DFT results

| Formula | Case | Theory | Remark | Gain in potential energy (at 147.75 fs) [eV] | Gain in potential energy (at 201.37 fs) [eV] | Gain in potential energy (at 270 fs) [eV] |
|---|---|---|---|---|---|---|
| F-modified hydroxylated m-HfO₂(-111) (2.3 terminal + 2.3 bridging OH/nm², 4.6 OH/nm² replaced by F) | recoil ejection of HfF from the surface, collective outward surface-normal recoil of 19.54 eV on HfF with its co-shared ligands, 5 Hf-O, 1 Hf-F and 1 F-Hf substrate bonds, Hf 1.19 Å below the highest atom, 1.31 nm² cell, 0 K, one trajectory | r2SCAN molecular dynamics | may be off, as the trajectory didn't conserve energy well | 11.36 | 13.23 | 14.31 |